DFT results

[r²SCAN+rVV10] a 5-layer stack of InSe in AbbA BccB AbbA BccB CaaC stacking, sites lettered from the bottom, anions in capitals (remark: not checked against measurements): mean electrostatic potential at the atomic positions in layer 2 referenced to that in layer 1 (bottom layer counted first) = 12.2 mV, electron transfer into layer 2 from the underlying layer 1 = 0.22 ×10¹² cm⁻², mean electrostatic potential at the atomic positions in layer 3 referenced to that in layer 2 (bottom layer counted first) = 4.0 mV, electron transfer into layer 3 from the underlying layer 2 = -0.38 ×10¹² cm⁻², mean electrostatic potential at the atomic positions in layer 4 referenced to that in layer 3 (bottom layer counted first) = -2.3 mV, electron transfer into layer 4 from the underlying layer 3 = 0.34 ×10¹² cm⁻²